orthorhombic AgAuCl2 (space group Pccm) was studied in r2SCAN meta-GGA, where its electron DOS mass equals 0.75 m0, its effective electron mass m_n* in the direction of lowest mass equals 0.42 m0, its maximum directional electron effective mass equals 1.29 m0, its interband spacing to the next-higher band at the electron band edge equals 1.08 eV, its density of states effective mass of holes m_dh equals 0.63 m0 and its smallest principal effective mass of holes equals 0.26 m0.

Within r2SCAN+D4, BiSbI4Cl2 (space group Cm) is found to have an electron DOS mass of 1.52 m0, a closest approach in energy of the next band to the lowest conduction band in the vicinity of the CBM of 0.28 eV, an effective electron mass m_n* in the direction of lowest mass of 0.18 m0, a maximum directional electron effective mass of 7.41 m0, an interband spacing to the next-higher band at the electron band edge of 1.02 eV and a density of states effective mass of holes m_dh of 3.24 m0.

Within r2SCAN meta-GGA, cubic BiRhTe (space group P2_13) is found to have an electron DOS mass of 2.84 m0, a lightest-direction m_e* (r2SCAN) of 1.18 m0, a r²SCAN conduction-band effective mass in the heavy-mass direction of 1.18 m0, an interband spacing to the next-higher band at the electron band edge of 0.04 eV, a density of states effective mass of holes m_dh of 1.54 m0 and a smallest principal effective mass of holes of 0.29 m0.

Within r2SCAN+rVV10, rhombohedral Hg3In2Se6 (space group R3) is found to have an electron DOS mass of 0.08 m0, an effective electron mass m_n* in the direction of lowest mass of 0.09 m0, a maximum directional electron effective mass of 0.09 m0, an interband spacing to the next-higher band at the electron band edge of 1.46 eV, a density of states effective mass of holes m_dh of 1.68 m0 and a smallest principal effective mass of holes of 0.96 m0.

orthorhombic TiSnO4 (space group Cmmm) was studied in r2SCAN meta-GGA, where its electron DOS mass equals 0.759 m0, its effective electron mass m_n* in the direction of lowest mass equals 0.68 m0, its maximum directional electron effective mass equals 0.95 m0, its interband spacing to the next-higher band at the electron band edge equals 1.15 eV, its density of states effective mass of holes m_dh equals 1.688 m0 and its smallest principal effective mass of holes equals 1.54 m0.

Within r2SCAN meta-GGA, hexagonal BiF3 (bismuth fluoride) (space group P6_3/mmc) is found to have an electron DOS mass of 8.95 m0, an effective electron mass m_n* in the direction of lowest mass of 1.82 m0, a maximum directional electron effective mass of 3.41 m0, an interband spacing to the next-higher band at the electron band edge of 0.20 eV, a density of states effective mass of holes m_dh of 18.66 m0 and a smallest principal effective mass of holes of 0.62 m0.

Mg4ZnO5 (space group I4/mmm) was studied in r2SCAN meta-GGA, where its electron DOS mass equals 0.39 m0, its effective electron mass m_n* in the direction of lowest mass equals 0.36 m0, its maximum directional electron effective mass equals 0.48 m0, its interband spacing to the next-higher band at the electron band edge equals 2.77 eV, its density of states effective mass of holes m_dh equals 2.96 m0 and its smallest principal effective mass of holes equals 0.58 m0.

rhombohedral Mg2P2Se6 (space group R-3) was studied in r2SCAN meta-GGA, where its electron DOS mass equals 3.08 m0, its effective electron mass m_n* in the direction of lowest mass equals 0.46 m0, its interband spacing to the next-higher band at the electron band edge equals 0.11 eV, its density of states effective mass of holes m_dh equals 4.10 m0, its smallest principal effective mass of holes equals 0.69 m0 and its energy separation to the next band at the valence band maximum equals 0.44 eV.

cubic sodium tantalum oxide (space group Pm-3m) was studied in r2SCAN+rVV10, where its electron DOS mass equals 2.092 m0, its effective electron mass m_n* in the direction of lowest mass equals 0.45 m0, its maximum directional electron effective mass equals 0.45 m0, its interband spacing to the next-higher band at the electron band edge equals 0.00 eV, its density of states effective mass of holes m_dh equals 9.148 m0 and its smallest principal effective mass of holes equals 1.932 m0.

Within r2SCAN meta-GGA, orthorhombic Sr8TiSn3O16 (space group Immm) is found to have an electron DOS mass of 5.69 m0, an effective electron mass m_n* in the direction of lowest mass of 1.38 m0, an interband spacing to the next-higher band at the electron band edge of 0.24 eV, a density of states effective mass of holes m_dh of 3.16 m0, a smallest principal effective mass of holes of 1.06 m0 and a hole effective mass in the heaviest direction of 3.19 m0.

Within r2SCAN meta-GGA, trigonal NaCrTe2 (space group P-3m1) is found to have an electron DOS mass of 5.15 m0, an effective electron mass m_n* in the direction of lowest mass of 0.61 m0, a maximum directional electron effective mass of 36.77 m0, an interband spacing to the next-higher band at the electron band edge of 0.56 eV, a density of states effective mass of holes m_dh of 1.99 m0 and a smallest principal effective mass of holes of 0.56 m0.

trigonal Tl2WO4 (thallium(I) tungstate) (space group P-3m1) was studied in r2SCAN+rVV10, where its electron DOS mass equals 3.90 m0, its effective electron mass m_n* in the direction of lowest mass equals 0.99 m0, its maximum directional electron effective mass equals 1.63 m0, its interband spacing to the next-higher band at the electron band edge equals 0.47 eV, its density of states effective mass of holes m_dh equals 6.17 m0 and its smallest principal effective mass of holes equals 1.38 m0.

rhombohedral InCrO3 (space group R-3) was studied in r2SCAN+U+rVV10, where its electron DOS mass equals 0.23 m0, its closest approach in energy of the next band to the lowest conduction band in the vicinity of the CBM equals 1.23 eV, its effective electron mass m_n* in the direction of lowest mass equals 0.36 m0, its maximum directional electron effective mass equals 0.37 m0, its interband spacing to the next-higher band at the electron band edge equals 1.36 eV and its density of states effective mass of holes m_dh equals 4.71 m0.

rhombohedral Ag2PtBr6 (space group R-3) was studied in r2SCAN+rVV10, where its electron DOS mass equals 5.03 m0, its effective electron mass m_n* in the direction of lowest mass equals 1.29 m0, its maximum directional electron effective mass equals 1.90 m0, its interband spacing to the next-higher band at the electron band edge equals 0.44 eV, its density of states effective mass of holes m_dh equals 7.96 m0 and its smallest principal effective mass of holes equals 2.14 m0.

Within r2SCAN meta-GGA, double perovskite barium calcium tungsten oxide (space group Fm-3m) is found to have an electron DOS mass of 2.25 m0, an effective electron mass m_n* in the direction of lowest mass of 0.88 m0, a maximum directional electron effective mass of 0.88 m0, an interband spacing to the next-higher band at the electron band edge of 1.26 eV, a density of states effective mass of holes m_dh of 8.05 m0 and a smallest principal effective mass of holes of 2.52 m0.

Within r2SCAN+rVV10, cubic ScIn2GaCl6 (space group Fm-3m) is found to have an electron DOS mass of 1.66 m0, an effective electron mass m_n* in the direction of lowest mass of 0.69 m0, a maximum directional electron effective mass of 0.69 m0, an interband spacing to the next-higher band at the electron band edge of 0.41 eV, a density of states effective mass of holes m_dh of 1.50 m0 and a smallest principal effective mass of holes of 0.64 m0.

Within r2SCAN meta-GGA, tetragonal InSnSeCl (space group P4/nmm) is found to have an electron DOS mass of 0.95 m0, an effective electron mass m_n* in the direction of lowest mass of 0.18 m0, a maximum directional electron effective mass of 1.57 m0, an interband spacing to the next-higher band at the electron band edge of 0.11 eV, a density of states effective mass of holes m_dh of 0.45 m0 and a smallest principal effective mass of holes of 0.11 m0.

Within r2SCAN+D4, trigonal BiCdAsBr2 (space group P3m1) is found to have an electron DOS mass of 0.12 m0, a closest approach in energy of the next band to the lowest conduction band in the vicinity of the CBM of 1.20 eV, an effective electron mass m_n* in the direction of lowest mass of 0.11 m0, a maximum directional electron effective mass of 0.17 m0, an interband spacing to the next-higher band at the electron band edge of 1.33 eV and a density of states effective mass of holes m_dh of 3.07 m0.

rhombohedral CaMg4Sb2Te2 (space group R-3m) was studied in r2SCAN meta-GGA, where its electron DOS mass equals 1.52 m0, its lightest-direction m_e* (r2SCAN) equals 0.31 m0, its r²SCAN conduction-band effective mass in the heavy-mass direction equals 0.89 m0, its interband spacing to the next-higher band at the electron band edge equals 0.38 eV, its density of states effective mass of holes m_dh equals 2.23 m0 and its smallest principal effective mass of holes equals 0.72 m0.

tetragonal SrCu2O2 (space group I4_1/amd) was studied in r2SCAN meta-GGA, where its electron DOS mass equals 0.45 m0, its effective electron mass m_n* in the direction of lowest mass equals 0.43 m0, its maximum directional electron effective mass equals 0.55 m0, its interband spacing to the next-higher band at the electron band edge equals 0.08 eV, its density of states effective mass of holes m_dh equals 3.39 m0 and its smallest principal effective mass of holes equals 1.40 m0.

Within r2SCAN meta-GGA, tetragonal AgHg2SbI2 (space group I-42d) is found to have an electron DOS mass of 0.11 m0, an effective electron mass m_n* in the direction of lowest mass of 0.12 m0, a maximum directional electron effective mass of 0.13 m0, an interband spacing to the next-higher band at the electron band edge of 2.62 eV, a density of states effective mass of holes m_dh of 0.97 m0 and a smallest principal effective mass of holes of 0.77 m0.

Within r2SCAN+rVV10, monoclinic germanium monophosphide is found to have an electron DOS mass of 0.79 m0, an effective electron mass m_n* in the direction of lowest mass of 0.29 m0, a maximum directional electron effective mass of 0.99 m0, an interband spacing to the next-higher band at the electron band edge of 0.71 eV, a density of states effective mass of holes m_dh of 0.91 m0 and a smallest principal effective mass of holes of 0.17 m0.

tetragonal Cs2HgPdI6 (space group I4/mmm) was studied in r2SCAN+rVV10, where its electron DOS mass equals 1.91 m0, its effective electron mass m_n* in the direction of lowest mass equals 0.18 m0, its maximum directional electron effective mass equals 2.15 m0, its interband spacing to the next-higher band at the electron band edge equals 1.95 eV, its density of states effective mass of holes m_dh equals 3.06 m0 and its smallest principal effective mass of holes equals 0.17 m0.

BiBr3 (space group Immm) was studied in r2SCAN+D4, where its electron DOS mass equals 1.43 m0, its closest approach in energy of the next band to the lowest conduction band in the vicinity of the CBM equals 2.01 eV, its effective electron mass m_n* in the direction of lowest mass equals 0.06 m0, its interband spacing to the next-higher band at the electron band edge equals 2.19 eV, its density of states effective mass of holes m_dh equals 2.41 m0 and its minimum splitting between the top two valence bands near the VBM equals 0.37 eV.

Measurements on GaSe (hexagonal, P63/mmc) find an electron mass of 0.5 m_e (in the basal plane). Within r2SCAN+D4, hexagonal GaSe (gallium(II) selenide) (space group P-6m2) is found to have an electron DOS mass of 0.23 m0, a closest approach in energy of the next band to the lowest conduction band in the vicinity of the CBM of 0.16 eV, an effective electron mass m_n* in the direction of lowest mass of 0.20 m0, a maximum directional electron effective mass of 0.26 m0, an interband spacing to the next-higher band at the electron band edge of 0.81 eV and a density of states effective mass of holes m_dh of 0.76 m0.

ZrSeS2 (space group Pm) was studied in r2SCAN+rVV10, where its electron DOS mass equals 1.36 m0, its effective electron mass m_n* in the direction of lowest mass equals 0.11 m0, its maximum directional electron effective mass equals 23.01 m0, its interband spacing to the next-higher band at the electron band edge equals 0.75 eV, its density of states effective mass of holes m_dh equals 4.32 m0 and its smallest principal effective mass of holes equals 0.65 m0.

orthorhombic NaBaSb (space group Pnma) was studied in r2SCAN+rVV10, where its electron DOS mass equals 0.47 m0, its effective electron mass m_n* in the direction of lowest mass equals 0.18 m0, its maximum directional electron effective mass equals 0.86 m0, its interband spacing to the next-higher band at the electron band edge equals 0.46 eV, its density of states effective mass of holes m_dh equals 0.91 m0 and its smallest principal effective mass of holes equals 0.58 m0.

Within r2SCAN meta-GGA, orthorhombic Li4FeAs2 (space group Pma2) is found to have an electron DOS mass of 5.30 m0, an effective electron mass m_n* in the direction of lowest mass of 2.12 m0, a maximum directional electron effective mass of 7.89 m0, an interband spacing to the next-higher band at the electron band edge of 0.12 eV, a density of states effective mass of holes m_dh of 1.48 m0 and a smallest principal effective mass of holes of 0.54 m0.

Within r2SCAN meta-GGA, monoclinic HgWO4 (mercury(II) tungstate) (space group C2/c) is found to have an electron DOS mass of 1.70 m0, an effective electron mass m_n* in the direction of lowest mass of 0.38 m0, a maximum directional electron effective mass of 2.47 m0, an interband spacing to the next-higher band at the electron band edge of 0.55 eV, a density of states effective mass of holes m_dh of 2.47 m0 and a smallest principal effective mass of holes of 0.71 m0.

ScOI (space group R-3m) was studied in r2SCAN meta-GGA, where its electron DOS mass equals 4.22 m0, its effective electron mass m_n* in the direction of lowest mass equals 1.05 m0, its maximum directional electron effective mass equals 32.68 m0, its interband spacing to the next-higher band at the electron band edge equals 1.02 eV, its density of states effective mass of holes m_dh equals 1.69 m0 and its smallest principal effective mass of holes equals 0.47 m0.

Within r2SCAN+rVV10, rhombohedral Mn3GeSeS3 (space group R3m) is found to have an electron DOS mass of 0.47 m0, an effective electron mass m_n* in the direction of lowest mass of 0.36 m0, a maximum directional electron effective mass of 0.49 m0, an interband spacing to the next-higher band at the electron band edge of 0.07 eV, a density of states effective mass of holes m_dh of 0.10 m0 and a smallest principal effective mass of holes of 0.10 m0.

Within r2SCAN+rVV10, CoSBr (space group Pmmn) is found to have an electron DOS mass of 1.68 m0, an effective electron mass m_n* in the direction of lowest mass of 0.27 m0, a maximum directional electron effective mass of 4.42 m0, an interband spacing to the next-higher band at the electron band edge of 0.48 eV, a density of states effective mass of holes m_dh of 1.56 m0 and a smallest principal effective mass of holes of 0.10 m0.